Computed values

Task: estimate the PBEsol result for LiH [Fm-3m] (-1% biaxial strain in the (001) plane).
Answer: E_strain 0.493 meV/atom and average in-plane stress (tensile positive) -1.033 GPa

Task: estimate the r²SCAN result for orthorhombic PtCo2Fe [Pmmm].
Answer: DOS near EF (about ±0.2 eV) 0.820 states/eV per atom, Fermi-surface average of vF 3.332 10⁵ m/s, spin polarisation in the vicinity of the Fermi level -66.58 % and maximum local spin moment 2.905 μB

Task: estimate the LDA result for hexagonal TaMoTe4 [P-6m2].
Answer: DOS near EF (about ±0.2 eV) 0.536 states/eV per atom

Q: What does PET-MAD-S 1.6 (machine-learned potential) give for hexagonal TlZnGe [P63mc]?
A: The lowest zone-center optical phonon frequency (negative if imaginary) is 13.85 cm^-1.

Q: What does PBE give for orthorhombic SnHfO4 [Cmmm] (-1% axial strain in the [010] direction)?
A: The calculated electronic band gap is 2.18 eV.

Task: estimate the HSE03 result for a 2D slab of ordered Mg0.5Cd0.5Br2.
Answer: calculated smallest valence-to-conduction band gap at the same k-point 4.602 eV

Task: estimate the GFN1-xTB (tight binding) result for monoclinic ordered Ge0.1875Si0.8125 [Cm] (biaxial ε∥ = +1.6%, (001) plane).
Answer: electron band mass 0.35 m_e

Task: estimate the PBE result for trigonal ZnPbSSe [P3m1] (at 6 GPa).
Answer: calculated smallest valence-to-conduction band gap at the same k-point 0.921 eV

Task: estimate the LDA result for cubic ordered PbHf0.5Ti0.5O3 [Fm-3m] (biaxial ε∥ = -1%, (001) plane).
Answer: volume 12.5 Å³ per atom

Task: estimate the r²SCAN result for rhombohedral Al2AgNi [R3m] (biaxial ε∥ = +1.5%, (0001) plane).
Answer: calculated electronic band gap 0.00 eV

Q: What does PBE give for Cr4Al13Si4 [F-43m]?
A: The maximum local spin moment is 0.350 μB.

Task: estimate the optB88-vdW result for trigonal Ag2Li [P-3m1] (remark: without LO-TO splitting).
Answer: top zone-centre optical mode 355 cm^-1

In experiments on unstrained PtS2 (CdI2 type (C6), P-3m1), a = 3.54, c = 5.02 Å. In experiments on unstrained PtS2 (P-3m1), the density is 7.66 g/cm³ (298 K).
Task: estimate the PBE+D3(BJ) result for PtS2 [P-3m1] (+3% uniaxial strain along [1-100]).
Answer: a-axis lattice constant 3.652 angstrom, lattice parameter c 4.603 angstrom, crystal density 8.256 g/cm^3, nearest-neighbor distance averaged over all atoms 2.394 angstrom, shortest bond length from Pt to its first coordination sphere 2.394 angstrom and longest Pt–neighbour distance in the first coordination sphere 2.418 angstrom

Q: What does PET-OMat-S (machine-learned potential) give for InGaAl2P4 [Pm]?
A: The ΔHf is -0.46 eV/atom.

Q: What does SevenNet-l3i5 (machine-learned potential) give for monoclinic ordered Sn0.25Si0.75 [Pm] (lattice parameters set to GeSi3 values) (remark: without LO-TO splitting)?
A: The top zone-centre optical mode is 524 cm^-1.

Q: What does PBEsol give for V6PtPd [Pm-3] (remark: without LO-TO splitting)?
A: The top zone-centre optical mode is 285 cm^-1.

Q: What does PBE give for YScO3 [Imma] (remark: doubtful: it includes the strain energy of another functional's geometry)?
A: The ΔHf is -3.49 eV/atom.

Q: What does MACE-MPA-0 (machine-learned potential) give for cubic GaAgPtZn [F-43m]?
A: The volume is 15.9 Å³ per atom.

Q: What does r²SCAN give for MoB-type tungsten monoboride (-1% axial strain in the [110] direction) (remark: doubtful: the average over energy may be far from the value at the Fermi level itself, and can even change the other way)?
A: The DOS near EF (about ±0.2 eV) is 0.285 states/eV per atom.

Q: What does optB88-vdW give for monoclinic GaScY2Ba4Se10 [Cm]?
A: The mh* (harmonic average over directions) is 0.492 m_e.

Q: What does SevenNet-0 (machine-learned potential) give for monoclinic Sn3Ge8Si3 [Cm]?
A: The bulk modulus is 50 GPa.

Task: estimate the r²SCAN result for HfZrN2 [P-6m2] (+0.75% biaxial strain in the (10-10) plane).
Answer: DOS near EF (about ±0.2 eV) 0.256 states/eV per atom

Task: estimate the PBE result for rhombohedral VTiO3 [R3c] (remark: not the ground state).
Answer: volume 10.3 Å³ per atom

Q: What does PBE give for orthorhombic Fe3La2C6 [Cmmm]?
A: The ΔHf is 0.19 eV/atom.